Simulation summary

We ran DFT (r2SCAN) on an O vacancy in amorphous In-Al-Zn oxide (In:Al:Zn = 3:1:2) (remark: a learned potential made the glass; not checked against measurements; the RPA puts such levels lower in energy; some of its traps are shallow in r2SCAN, and may ionise in a larger cell) and found that its spread (1σ) of the +2/0 defect transition level over sites is 0.39 eV, its standard deviation among sites of the charge-state transition level (+2/0), after any energetically downhill hop in either charge state is 0.36 eV and its σ of ε(+2/0) over sites, both charges on the same site is 0.34 eV.